Relaxed structures from a DFT study of HBr adsorbed on Si-terminated Mo3Si(110) precovered with 7.4 Br per nm²

They can include metastable forms and reference structures, such as a clean host or a free molecule. Learned potentials proposed many of the starting structures, and made any amorphous part.

A slab (Br11HMo48Si24), relaxed in rev-vdW-DF2 with the first 32 atoms held:
84
Lattice="11.9807 0 0 -3.9936 11.2955 0 0 0 25" pbc="T T F"
Si 5.99 0 6
Si 9.984 1.412 6
Si 1.997 2.824 6
Si 5.99 4.236 6
Si -1.997 5.648 6
Si 1.997 7.06 6
Si 5.99 8.472 6
Si -1.997 9.884 6
Mo 0.499 0.706 6.865
Mo 3.494 0.706 6.865
Mo -0.499 3.53 6.865
Mo 8.486 3.53 6.865
Mo 4.493 6.354 6.865
Mo 7.488 6.354 6.865
Mo 0.499 9.178 6.865
Mo 3.494 9.178 6.865
Mo 7.987 0.706 7.729
Mo 5.99 2.118 7.729
Mo 3.994 3.53 7.729
Mo 1.997 4.942 7.729
Mo 0 6.354 7.729
Mo -1.997 7.766 7.729
Mo 7.987 9.178 7.729
Mo 5.99 10.589 7.729
Mo 1.498 2.118 8.594
Mo 10.483 2.118 8.594
Mo 6.489 4.942 8.594
Mo 9.485 4.942 8.594
Mo 2.496 7.766 8.594
Mo 5.491 7.766 8.594
Mo -1.498 10.589 8.594
Mo 1.498 10.589 8.594
Si 3.998 1.421 9.441
Si 7.984 2.806 9.438
Si -0.006 4.245 9.429
Si 3.976 5.656 9.422
Si 7.999 7.048 9.438
Si 0.009 8.472 9.441
Si 3.999 9.888 9.419
Si 7.988 11.287 9.429
Mo 9.442 0.631 10.317
Mo 6.528 0.763 10.334
Mo 5.449 3.461 10.32
Mo 2.539 3.62 10.314
Mo -2.537 9.079 10.333
Mo 6.561 9.253 10.325
Mo 1.396 6.269 10.37
Mo -1.407 6.449 10.373
Mo 2 0.702 11.072
Mo 0.006 2.122 11.141
Mo 9.985 3.534 11.108
Mo 7.958 4.917 11.104
Mo 5.984 6.333 11.14
Mo 4.006 7.772 11.063
Mo 2.002 9.193 11.152
Mo 0.013 10.599 11.159
Mo 3.64 5.078 12.032
Mo 4.369 10.441 12.044
Mo 4.45 1.996 12.064
Mo 7.554 2.242 12.072
Mo 8.328 7.608 12.081
Mo 7.593 10.77 12.09
Mo 0.313 4.683 12.235
Mo -0.314 8.012 12.246
Si 9.981 1.354 12.701
Si 2.027 2.819 12.667
Si 9.946 5.617 12.668
Si 2.046 7.081 12.663
Si 6.011 8.483 12.689
Si -2 9.905 12.674
Si 5.961 4.16 12.846
Si 6.038 0.07 12.869
Br 3.169 6.169 14.512
Br 8.854 6.554 14.528
Br 3.154 2.112 14.585
Br 8.835 2.183 14.589
Br 4.902 9.496 14.557
Br -3.279 10.5 14.602
Br 0.126 4.464 14.753
Br -0.13 8.104 14.751
Br 1.809 11.086 15.133
Br 6.1 4.374 15.174
H 6.27 6.447 16.451
Br 6.587 7.549 17.34

A slab (Br11HMo48Si24), relaxed in rev-vdW-DF2 with the first 32 atoms held:
84
Lattice="11.9807 0 0 -3.9936 11.2955 0 0 0 25" pbc="T T F"
Si 5.99 0 6
Si 9.984 1.412 6
Si 1.997 2.824 6
Si 5.99 4.236 6
Si -1.997 5.648 6
Si 1.997 7.06 6
Si 5.99 8.472 6
Si -1.997 9.884 6
Mo 0.499 0.706 6.865
Mo 3.494 0.706 6.865
Mo -0.499 3.53 6.865
Mo 8.486 3.53 6.865
Mo 4.493 6.354 6.865
Mo 7.488 6.354 6.865
Mo 0.499 9.178 6.865
Mo 3.494 9.178 6.865
Mo 7.987 0.706 7.729
Mo 5.99 2.118 7.729
Mo 3.994 3.53 7.729
Mo 1.997 4.942 7.729
Mo 0 6.354 7.729
Mo -1.997 7.766 7.729
Mo 7.987 9.178 7.729
Mo 5.99 10.589 7.729
Mo 1.498 2.118 8.594
Mo 10.483 2.118 8.594
Mo 6.489 4.942 8.594
Mo 9.485 4.942 8.594
Mo 2.496 7.766 8.594
Mo 5.491 7.766 8.594
Mo -1.498 10.589 8.594
Mo 1.498 10.589 8.594
Si -0.002 0.009 9.441
Si 4.001 1.422 9.44
Si 8.001 2.81 9.421
Si 0.004 4.243 9.421
Si 3.978 5.639 9.437
Si 7.973 7.068 9.436
Si -0.008 8.471 9.429
Si 4.004 9.881 9.43
Mo 6.56 0.776 10.313
Mo 5.442 3.468 10.325
Mo 2.536 3.585 10.334
Mo 1.44 6.289 10.32
Mo -1.45 6.446 10.324
Mo -2.576 9.105 10.336
Mo 9.438 0.582 10.369
Mo 6.549 9.294 10.368
Mo 9.986 3.544 11.063
Mo 7.971 4.93 11.136
Mo 5.978 6.321 11.102
Mo 3.997 7.769 11.111
Mo 1.999 9.184 11.145
Mo -0.001 10.594 11.071
Mo 2.002 0.724 11.156
Mo 0.012 2.128 11.151
Mo 7.568 2.299 12.028
Mo 0.399 4.78 12.047
Mo 4.392 2.035 12.066
Mo 3.592 5.048 12.069
Mo 8.384 7.555 12.08
Mo -0.364 7.923 12.087
Mo 4.315 10.332 12.236
Mo 7.653 10.847 12.239
Si 5.981 0.029 12.669
Si 9.987 1.464 12.664
Si -1.993 5.67 12.688
Si 1.942 7.033 12.708
Si 5.98 8.429 12.666
Si -1.978 9.898 12.667
Si 2.045 2.891 12.867
Si 5.931 4.186 12.855
Br 8.754 2.221 14.509
Br 7.242 7.701 14.53
Br 4.94 0.859 14.591
Br -0.696 4.98 14.584
Br 3.128 6.202 14.576
Br -1.004 8.912 14.584
Br 7.702 11.049 14.746
Br 4.217 10.085 14.781
Br 1.86 2.58 15.13
Br 6.148 4.417 15.141
H 2.42 9.258 16.159
Br 1.571 8.7 17.197

A slab (Br11HMo48Si24), relaxed in rev-vdW-DF2 with the first 32 atoms held:
84
Lattice="11.9807 0 0 -3.9936 11.2955 0 0 0 25" pbc="T T F"
Si 5.99 0 6
Si 9.984 1.412 6
Si 1.997 2.824 6
Si 5.99 4.236 6
Si -1.997 5.648 6
Si 1.997 7.06 6
Si 5.99 8.472 6
Si -1.997 9.884 6
Mo 0.499 0.706 6.865
Mo 3.494 0.706 6.865
Mo -0.499 3.53 6.865
Mo 8.486 3.53 6.865
Mo 4.493 6.354 6.865
Mo 7.488 6.354 6.865
Mo 0.499 9.178 6.865
Mo 3.494 9.178 6.865
Mo 7.987 0.706 7.729
Mo 5.99 2.118 7.729
Mo 3.994 3.53 7.729
Mo 1.997 4.942 7.729
Mo 0 6.354 7.729
Mo -1.997 7.766 7.729
Mo 7.987 9.178 7.729
Mo 5.99 10.589 7.729
Mo 1.498 2.118 8.594
Mo 10.483 2.118 8.594
Mo 6.489 4.942 8.594
Mo 9.485 4.942 8.594
Mo 2.496 7.766 8.594
Mo 5.491 7.766 8.594
Mo -1.498 10.589 8.594
Mo 1.498 10.589 8.594
Si 4.01 1.421 9.438
Si 7.984 2.817 9.421
Si -0.014 4.25 9.421
Si 3.987 5.64 9.441
Si 7.99 7.051 9.441
Si -0.01 8.474 9.43
Si 4.002 9.886 9.429
Si -3.978 11.288 9.437
Mo 9.438 0.613 10.323
Mo 6.548 0.771 10.317
Mo 5.451 3.474 10.335
Mo 2.546 3.592 10.32
Mo 1.427 6.283 10.316
Mo 6.568 9.249 10.332
Mo -1.451 6.479 10.371
Mo -2.555 9.06 10.371
Mo 2.009 0.741 11.104
Mo 0.018 2.131 11.138
Mo 9.983 3.516 11.064
Mo 3.998 7.764 11.071
Mo 1.995 9.173 11.142
Mo -0.004 10.588 11.11
Mo 7.975 4.932 11.151
Mo 5.986 6.338 11.158
Mo 7.588 2.278 12.046
Mo 0.418 4.757 12.031
Mo 4.397 2.014 12.074
Mo 3.594 5.02 12.064
Mo 4.358 10.433 12.091
Mo 7.584 10.791 12.079
Mo 8.315 7.509 12.244
Mo -0.319 8.033 12.235
Si 6.045 0.028 12.704
Si 9.981 1.387 12.687
Si 9.979 5.596 12.663
Si 2.012 7.036 12.665
Si 5.969 8.467 12.672
Si -1.986 9.931 12.669
Si 2.061 2.878 12.849
Si 5.945 4.169 12.866
Br -0.762 4.851 14.508
Br -3.255 10.64 14.531
Br 4.871 0.837 14.591
Br 8.689 2.09 14.581
Br 3.041 6.204 14.583
Br 4.97 9.461 14.603
Br 8.29 7.296 14.749
Br -0.171 8.282 14.753
Br 6.124 4.48 15.124
Br 1.806 2.604 15.154
H 3.02 3.941 16.919
Br 3.454 4.667 18.09

A slab (Br11HMo48Si24), relaxed in rev-vdW-DF2 with the first 32 atoms held:
84
Lattice="11.9807 0 0 -3.9936 11.2955 0 0 0 25" pbc="T T F"
Si 5.99 0 6
Si 9.984 1.412 6
Si 1.997 2.824 6
Si 5.99 4.236 6
Si -1.997 5.648 6
Si 1.997 7.06 6
Si 5.99 8.472 6
Si -1.997 9.884 6
Mo 0.499 0.706 6.865
Mo 3.494 0.706 6.865
Mo -0.499 3.53 6.865
Mo 8.486 3.53 6.865
Mo 4.493 6.354 6.865
Mo 7.488 6.354 6.865
Mo 0.499 9.178 6.865
Mo 3.494 9.178 6.865
Mo 7.987 0.706 7.729
Mo 5.99 2.118 7.729
Mo 3.994 3.53 7.729
Mo 1.997 4.942 7.729
Mo 0 6.354 7.729
Mo -1.997 7.766 7.729
Mo 7.987 9.178 7.729
Mo 5.99 10.589 7.729
Mo 1.498 2.118 8.594
Mo 10.483 2.118 8.594
Mo 6.489 4.942 8.594
Mo 9.485 4.942 8.594
Mo 2.496 7.766 8.594
Mo 5.491 7.766 8.594
Mo -1.498 10.589 8.594
Mo 1.498 10.589 8.594
Si 3.989 1.418 9.424
Si 7.981 2.809 9.439
Si -0.011 4.237 9.443
Si 3.977 5.652 9.424
Si 8.004 7.055 9.424
Si 0.011 8.47 9.444
Si 4 9.898 9.438
Si -3.989 11.289 9.422
Mo 9.442 0.656 10.333
Mo 6.534 0.756 10.334
Mo 5.427 3.453 10.309
Mo 2.533 3.633 10.331
Mo -2.534 9.074 10.329
Mo 6.554 9.254 10.308
Mo 1.401 6.265 10.367
Mo -1.401 6.442 10.369
Mo 1.997 0.705 11.067
Mo 7.979 4.932 11.067
Mo 5.99 6.353 11.123
Mo 4.002 7.776 11.067
Mo -0.011 2.113 11.154
Mo 9.98 3.518 11.158
Mo 2.001 9.19 11.158
Mo 0.012 10.594 11.156
Mo 4.406 1.95 12.036
Mo 7.577 10.759 12.034
Mo 7.583 2.217 12.071
Mo 3.664 5.109 12.079
Mo 8.319 7.599 12.078
Mo 4.401 10.491 12.069
Mo 0.315 4.709 12.252
Mo -0.319 7.999 12.255
Si 2.004 2.808 12.665
Si 5.964 4.2 12.687
Si 9.933 5.632 12.676
Si 2.046 7.074 12.674
Si 6.016 8.504 12.684
Si -2.008 9.893 12.663
Si 6.044 0.059 12.864
Si 9.934 1.354 12.868
Br 3.221 6.149 14.542
Br 8.764 6.563 14.546
Br 3.231 2.156 14.566
Br 7.053 3.316 14.598
Br 4.932 9.392 14.597
Br -3.269 10.541 14.553
Br 0.199 4.578 14.758
Br -0.168 8.099 14.782
Br 10.16 1.666 15.127
Br 1.838 11.057 15.124
H -0.798 9.814 16.527
Br -1.143 10.583 17.704
